DFT results

slab model of the orthorhombic Pca21 Hf0.5Zr0.5O2 (001) surface (free-standing, 6 cation layers), polarization along c, Hf and Zr on alternating planes, (1×2) surface cell of 53 Å² with 3 extra F⁻ on the positive side and 3 F on O sites on the negative side
functional: r2SCAN+rVV10
remark: not checked against measurements; it may have no barrier to the lower form; only metastable
ECoN in cation layer 1 (numbered from the positive face of the polarization): 5.8
ECoN in cation layer 2 (numbered from the positive face of the polarization): 6.7
ECoN in cation layer 3 (numbered from the positive face of the polarization): 6.7
ECoN in cation layer 4 (numbered from the positive face of the polarization): 6.7
ECoN in cation layer 5 (numbered from the positive face of the polarization): 6.6
ECoN in cation layer 6 (numbered from the positive face of the polarization): 5.7

a free-standing (111) film of 3 cation layers cut from monoclinic (P21/c) HfO2, with 4 × (O replaced by 2 F) on each face per 49 Å² cell
functional: r2SCAN+rVV10
remark: not checked against measurements
effective coordination number (ECoN) of cation layer 1, counted from the surface (average of the two surfaces): 6.4
effective coordination number (ECoN) of cation layer 2, counted from the surface (average of the two surfaces): 6.7

unsupported (-111) nanosheet comprising 5 cationic layers of m-ZrO2 (P21/c), with 5 adsorbed H2O per face in a 44 Å² surface unit cell
functional: r2SCAN+rVV10
remark: not checked against measurements
effective coordination number (ECoN) of cation layer 1, counted from the surface (average of the two surfaces): 6.7
effective coordination number (ECoN) of cation layer 2, counted from the surface (average of the two surfaces): 6.7
effective coordination number (ECoN) of cation layer 3, counted from the surface (average of the two surfaces): 6.7

a free-standing (100) film of 8 cation layers cut from anatase (I41/amd) TiO2, at -2% biaxial strain, bare
functional: r2SCAN+rVV10
remark: not checked against measurements
effective coordination number (ECoN) of cation layer 1, counted from the surface (average of the two surfaces): 4.5
effective coordination number (ECoN) of cation layer 2, counted from the surface (average of the two surfaces): 5.7
effective coordination number (ECoN) of cation layer 3, counted from the surface (average of the two surfaces): 5.9
effective coordination number (ECoN) of cation layer 4, counted from the surface (average of the two surfaces): 5.9